First-principles data

Q: What does r²SCAN with spin–orbit coupling give for Ru3CrTi4 (P4/mmm, No. 123)?
A: The magnetocrystalline anisotropy coefficient is -0.052 MJ/m³ and the magnetocrystalline anisotropy energy is -0.038 meV per magnetic atom.

Task: estimate the r²SCAN with spin–orbit coupling result for RuCo6Mn5 (Cmmm, No. 65).
Answer: magnetocrystalline anisotropy coefficient 0.086 MJ/m³, magnetocrystalline anisotropy energy 0.0069 meV per magnetic atom and theoretical maximum energy product 162 kJ/m³

Task: estimate the r²SCAN with spin–orbit coupling result for FeSc6Ge2 (P-62m, No. 189).
Answer: magnetocrystalline anisotropy coefficient -0.10 MJ/m³ and magnetocrystalline anisotropy energy -0.12 meV per magnetic atom

Q: What does r²SCAN with spin–orbit coupling give for MgZrCo2 (P4/mmm)?
A: The magnetocrystalline anisotropy coefficient is -0.035 MJ/m³ and the magnetocrystalline anisotropy energy is -0.0068 meV per magnetic atom.

Q: What does r²SCAN with spin–orbit coupling give for HfTiAu6 (Pmm2)?
A: The magnetocrystalline anisotropy coefficient is 0.050 MJ/m³ and the magnetocrystalline anisotropy energy is 0.044 meV per magnetic atom.

Task: estimate the r²SCAN with spin–orbit coupling result for MnCo4S8 (C2/m, No. 12).
Answer: magnetocrystalline anisotropy coefficient 0.076 MJ/m³ and magnetocrystalline anisotropy energy 0.096 meV per magnetic atom

Q: What does r²SCAN with spin–orbit coupling give for RhFe2 (Cmmm, No. 65)?
A: The magnetocrystalline anisotropy coefficient is 0.55 MJ/m³, the magnetocrystalline anisotropy energy is 0.066 meV per magnetic atom, the μ₀H_a is 0.65 T, the magnetic hardness parameter κ is 0.39 and the theoretical maximum energy product is 757 kJ/m³.

Q: What does r²SCAN with spin–orbit coupling give for MnPd4Sb (C2/m)?
A: The magnetocrystalline anisotropy coefficient is 0.038 MJ/m³ and the magnetocrystalline anisotropy energy is 0.023 meV per magnetic atom.

Q: What does r²SCAN with spin–orbit coupling give for ZnFeMn2N (P4/mmm, No. 123)?
A: The magnetocrystalline anisotropy coefficient is 0.052 MJ/m³ and the magnetocrystalline anisotropy energy is 0.0064 meV per magnetic atom.

Q: What does r²SCAN with spin–orbit coupling give for In3CoLa4 (P4/mmm, No. 123)?
A: The magnetocrystalline anisotropy coefficient is -0.24 MJ/m³ and the magnetocrystalline anisotropy energy is -0.35 meV per magnetic atom.

Q: What does r²SCAN with spin–orbit coupling give for TiCrAg (P4/nmm)?
A: The magnetocrystalline anisotropy coefficient is -0.10 MJ/m³ and the magnetocrystalline anisotropy energy is -0.029 meV per magnetic atom.

Task: estimate the r²SCAN with spin–orbit coupling result for PaHfMoO6 (P-31c).
Answer: magnetocrystalline anisotropy coefficient 0.76 MJ/m³ and magnetocrystalline anisotropy energy 0.56 meV per magnetic atom

Q: What does r²SCAN with spin–orbit coupling give for Ga3RhCo2Hf3 (P-62m, No. 189)?
A: The magnetocrystalline anisotropy coefficient is 0.16 MJ/m³ and the magnetocrystalline anisotropy energy is 0.072 meV per magnetic atom.

Task: estimate the r²SCAN with spin–orbit coupling result for ScMnIn5 (P4/mmm).
Answer: magnetocrystalline anisotropy coefficient -0.012 MJ/m³ and magnetocrystalline anisotropy energy -0.012 meV per magnetic atom

Task: estimate the r²SCAN with spin–orbit coupling result for PtRhNiCr (Pmmm, No. 47).
Answer: magnetocrystalline anisotropy coefficient 2.88 MJ/m³, magnetocrystalline anisotropy energy 0.48 meV per magnetic atom, μ₀H_a 23 T, magnetic hardness parameter κ 5.98 and theoretical maximum energy product 20 kJ/m³

Q: What does r²SCAN with spin–orbit coupling give for CrI2 (C2/m, No. 12)?
A: The magnetocrystalline anisotropy coefficient is 1.10 MJ/m³ and the magnetocrystalline anisotropy energy is 0.69 meV per magnetic atom.

Q: What does r²SCAN with spin–orbit coupling give for FeMn5V6 (Immm, No. 71)?
A: The magnetocrystalline anisotropy coefficient is 0.019 MJ/m³ and the magnetocrystalline anisotropy energy is 0.0015 meV per magnetic atom.

Q: What does r²SCAN with spin–orbit coupling give for Pd2NiMg (P4/mmm, No. 123)?
A: The magnetocrystalline anisotropy coefficient is -0.85 MJ/m³ and the magnetocrystalline anisotropy energy is -0.30 meV per magnetic atom.

Task: estimate the r²SCAN with spin–orbit coupling result for GdBrF2 (R-3m).
Answer: magnetocrystalline anisotropy coefficient -0.60 MJ/m³ and magnetocrystalline anisotropy energy -0.27 meV per magnetic atom

Task: estimate the r²SCAN with spin–orbit coupling result for Rh5Mn (P4/mmm, No. 123).
Answer: magnetocrystalline anisotropy coefficient -0.27 MJ/m³ and magnetocrystalline anisotropy energy -0.14 meV per magnetic atom

Q: What does r²SCAN with spin–orbit coupling give for Rh6Fe5Mn (Cmmm, No. 65)?
A: The magnetocrystalline anisotropy coefficient is 0.033 MJ/m³ and the magnetocrystalline anisotropy energy is 0.0056 meV per magnetic atom.

Task: estimate the r²SCAN with spin–orbit coupling result for Fe4Mo (I4/mmm, No. 139).
Answer: magnetocrystalline anisotropy coefficient -0.094 MJ/m³ and magnetocrystalline anisotropy energy -0.0091 meV per magnetic atom

Q: What does r²SCAN with spin–orbit coupling give for Co2CsS2 (I4/mmm, No. 139)?
A: The magnetocrystalline anisotropy coefficient is -1.01 MJ/m³ and the magnetocrystalline anisotropy energy is -0.33 meV per magnetic atom.

Q: What does r²SCAN with spin–orbit coupling give for ZnMn2N (Cmcm, No. 63)?
A: The magnetocrystalline anisotropy coefficient is 0.082 MJ/m³ and the magnetocrystalline anisotropy energy is 0.012 meV per magnetic atom.

Q: What does r²SCAN with spin–orbit coupling give for ScFeBC (P4/nmm)?
A: The magnetocrystalline anisotropy coefficient is -0.52 MJ/m³ and the magnetocrystalline anisotropy energy is -0.14 meV per magnetic atom.

Task: estimate the r²SCAN with spin–orbit coupling result for CuRhMn2 (Pmm2, No. 25).
Answer: magnetocrystalline anisotropy coefficient 0.30 MJ/m³ and magnetocrystalline anisotropy energy 0.051 meV per magnetic atom

Q: What does r²SCAN with spin–orbit coupling give for AlCrSi (Fdd2, No. 43)?
A: The magnetocrystalline anisotropy coefficient is 0.17 MJ/m³.

Task: estimate the r²SCAN with spin–orbit coupling result for FeCrCaP2 (I-4m2, No. 119).
Answer: magnetocrystalline anisotropy coefficient 0.11 MJ/m³ and magnetocrystalline anisotropy energy 0.028 meV per magnetic atom

Q: What does r²SCAN with spin–orbit coupling give for VCo2Pt6 (Fmmm)?
A: The magnetocrystalline anisotropy coefficient is 3.96 MJ/m³, the magnetocrystalline anisotropy energy is 1.0 meV per magnetic atom, the μ₀H_a is 27 T, the magnetic hardness parameter κ is 6.08 and the theoretical maximum energy product is 27 kJ/m³.

Task: estimate the r²SCAN with spin–orbit coupling result for Fe5V3 (Cmmm, No. 65).
Answer: magnetocrystalline anisotropy coefficient 0.0034 MJ/m³ and magnetocrystalline anisotropy energy 0.0003 meV per magnetic atom

Q: What does r²SCAN with spin–orbit coupling give for CoMnCaP2 (I-4m2, No. 119)?
A: The magnetocrystalline anisotropy coefficient is 0.22 MJ/m³, the magnetocrystalline anisotropy energy is 0.054 meV per magnetic atom, the μ₀H_a is 2.0 T, the magnetic hardness parameter κ is 1.92 and the theoretical maximum energy product is 15 kJ/m³.

Q: What does r²SCAN with spin–orbit coupling give for CrCo2 (Cmcm)?
A: The magnetocrystalline anisotropy coefficient is 0.69 MJ/m³ and the magnetocrystalline anisotropy energy is 0.048 meV per magnetic atom.